Simulation summary

## protolysis of Rh(MeCp)(C6H8) with HCOOH in the gas phase, yielding Rh(HCOO)(C6H8) + MeCpH, MeCpH: 1-methylcyclopentadiene, chd: 1,3-cyclohexadiene
r²SCAN-D4//ωB97X-D3(BJ) results
remark: the same calculation in ωB97M-V missed its lab check on transition metals' reaction enthalpies
enthalpy of reaction at 298 K: 88.8 kJ/mol

## gas-phase reaction CH2CHNCCH2 → CH2CN + CH2CH
PBE0-D3(BJ) results
remark: not checked against measurements
reaction enthalpy at 298 K: 290.0 kJ/mol
entropy of reaction at 298 K and 1 bar: 177 J/(mol K)

## gas-phase reaction Ti(CH3O)3F + CH3OH → Ti(CH3O)4 + HF
PBE0-D3(BJ)//ωB97X-D3(BJ) results
remark: the same calculation in ωB97M-V missed its lab check on transition metals' reaction enthalpies
enthalpy of reaction at 298 K: 45.8 kJ/mol

## gas-phase protolysis of the aluminum complex Al(CH3CH(CH3)O)(CH3)2 by PH3 to give Al(CH3CH(CH3)O)(CH3)(PH2) + CH4
PBE0-D3(BJ)//ωB97X-D3(BJ) results
enthalpy of reaction at 298 K: -53.9 kJ/mol